DFT results

monoclinic ordered PbS₀.₂Se₀.₈ (C2/m)
functional: HSE06
formation energy from the elements: -0.60 eV per atom

tetragonal V₃Te (vanadium telluride) (I4̄2m)
functional: r2SCAN
formation energy from the elements: 0.03 eV per atom

HgSnSeTe (P3m1)
functional: LDA
remark: doubtful: it includes the strain energy of another functional's geometry
formation energy from the elements: -0.11 eV per atom

orthorhombic Zr₆TiV₃Ag₂ intermetallic (Cmmm)
functional: r2SCAN
remark: doubtful
formation energy from the elements: -0.02 eV per atom

tetragonal Cs₂ScI₅ (cesium scandium iodide) (P4/mmm)
functional: BLYP
formation energy from the elements: -1.53 eV per atom

monoclinic Y₂Co₂CSn₂ (C2/m)
functional: SOGGA
remark: doubtful: it includes the strain energy of another functional's geometry
formation energy from the elements: -0.54 eV per atom

tetragonal PdNiInBi intermetallic (P4mm)
functional: RPA@r²SCAN
formation energy from the elements: -0.08 eV per atom

orthorhombic ordered Ag₂Cd₀.₅Hg₀.₅Br₄ (Amm2)
functional: r2SCAN
formation energy from the elements: -0.67 eV per atom

cubic LaAuO₃ (lanthanum gold oxide) (Pm3̄m)
functional: SevenNet-l3i5 (machine-learned potential)
formation energy from the elements: -1.39 eV per atom

orthorhombic ordered MgS₀.₂₅Se₀.₅Te₀.₂₅ (Aem2)
functional: BLYP
formation energy from the elements: -1.38 eV per atom

rhombohedral Ru₄GaGe₃ (ruthenium gallium germanide) (R3)
functional: PBEsol
formation energy from the elements: -0.31 eV per atom

tetragonal WZnAl₂ intermetallic (I4/mmm)
functional: HSE06
remark: doubtful: it includes the strain energy of another functional's geometry
formation energy from the elements: -0.15 eV per atom

tetragonal Mg₄Sc₅Ni intermetallic (P4/mmm)
functional: HSE06
formation energy from the elements: -0.13 eV per atom

CsKMnCl4Br2 (I-4m2)
functional: PET-OMat-S (machine-learned potential)
formation energy from the elements: -1.52 eV per atom

TlBr2I (P63/mmc)
functional: PBEsol
formation energy from the elements: -0.59 eV per atom

Co15AgSn4 (P4/mmm)
functional: HSE06
remark: doubtful
formation energy from the elements: -0.10 eV per atom